Simulation summary

formula	system	functional	remark	result
low-cristobalite SiO2(101) (single-silanol coverage: 4.9 nm⁻²)	band of the Si-O stretch of OH bonded to Hf and Si (one mode per cell) at the reacting site after the step O-HfBr3* + H → O-HfBr2* + HBr (earlier: HfBr4 binds at O-H and loses Br as HBr), slab model with a cell area of 1.6 nm²	r²SCAN+rVV10	the product may have lower forms	mean length of the stretching bonds 1.679 Å; Cartesian force constant between the bond's two atoms (along the bond) 18.1 eV/Å²
Si(100)-(2×1), with one H on each dimer atom	band of the C-C stretch of CH bonded to two C and Hf (mixed with the bend of CH bonded to two C and Hf; C-C stretch of CH3 bonded to C; the 3rd highest in wavenumber of 3 such; one mode per cell) at the reacting site after the step Si-H* + Hf(MeCp)2Me(OMe) → Si-Hf(MeCp)2(OMe)* + CH4, 1.2 nm² cell	rev-vdW-DF2	the product may have lower forms	mean length of the stretching bonds 1.422 Å
β-Si3N4(0001) with surface densities of 6.0 nm⁻² for NH2 and 6.0 nm⁻² for NH	band of the Si-N stretch of NH2 bonded to Si (mixed with the motion of the slab's own bonds; 2 modes per cell) at the reacting site after the step N-H* + Ru(EtCp)(dmpd) → N-Ru(EtCp)* + Hdmpd (dmpd = 2,4-dimethylpentadienyl), slab model with a cell area of 1.5 nm²	DFT-PBEsol	the product may have lower forms	mean length of the stretching bonds 1.718 Å
OH-terminated α-Al2O3(0001) with 15.3 bridging OH nm⁻²	band of the Ti-O stretch of O bonded to two Al and Ti (mixed with the Al-O stretch of O bonded to two Al and Ti; one mode per cell) at the reacting site after the step O-SiMe3* + TiCl4 → O-TiCl3* + SiMe3Cl (earlier: SiMe3(NMe2) binds at O-H and loses NMe2 as HNMe2), slab model with a cell area of 1.4 nm²	DFT-PBEsol	the product may have lower forms	mean length of the stretching bonds 1.820 Å
bare (-111) surface of monoclinic HfO2	band of the Hf-Cl stretch of Cl bonded to Hf (one mode per cell) at the reacting site after the step MoCl5 → MoCl4* + Cl*, slab model with a cell area of 1.3 nm²	DFT-PBEsol	the product may have lower forms	mean length of the stretching bonds 2.385 Å
Ru(0001) with 0.25 ML of O in hcp hollows, (2×2)	band of the C-C stretch of CH bonded to two C and Ru (mixed with the bend of CH bonded to two C and Ru; skeletal bend at Ru bonded to two C and 9 Ru; the 4th highest in wavenumber of 4 such; one mode per cell) at the reacting site after the step RuCp2 → Ru(C5H5)* + C5H5*, slab model with a cell area of 1.0 nm²	r²SCAN+rVV10	the product may have lower forms	mean length of the stretching bonds 1.458 Å; Cartesian force constant between the bond's two atoms (along the bond) 22.7 eV/Å²; share of the named motion in the band 54 %
Ir(111), with a quarter layer of O in fcc hollows (2×2)	band of the C-C stretch of CH bonded to two C and Ir (mixed with the bend of CH bonded to two C and Ir; the lower in wavenumber of 2 such; one mode per cell) at the reacting site after the step RuCp2 → Ru(C5H5)* + C5H5*, 1.0 nm² cell	r²SCAN+rVV10	the product may have lower forms	mean length of the stretching bonds 1.474 Å; Cartesian force constant between the bond's two atoms (along the bond) 21.5 eV/Å²; share of the named motion in the band 46 %
pristine Mo(110)	band of the C-C stretch of CH bonded to two C, Mo and Pt (mixed with the bend of CH bonded to two C and three Mo; skeletal bend at CH bonded to two C and three Mo; the lower in wavenumber of 2 such; one mode per cell) at the reacting site after the step Pt(MeCp)Me3 → Pt(MeCp)Me2* + Me*, slab model with a cell area of 1.1 nm²	rev-vdW-DF2	other bonds also changed, which the equation doesn't show; the product may have lower forms	mean length of the stretching bonds 1.571 Å
amorphous InGaZnO4 with 6.9 OH per nm²	band of the antisymmetric Si-O stretch of O bonded to Ga and Si (mixed with the Ga-O stretch of O bonded to Ga and Si; one mode per cell) at the reacting site after the step O-H* + O-SiH2(NHtBu)* → (O)2SiH2* + tBuNH2 (earlier: SiH2(NHtBu)2 binds at O-H and loses NHtBu as tBuNH2), 1.2 nm² cell	DFT-PBEsol	one small patch, and a learned potential made the glass; the product may have lower forms	mean length of the stretching bonds 1.641 Å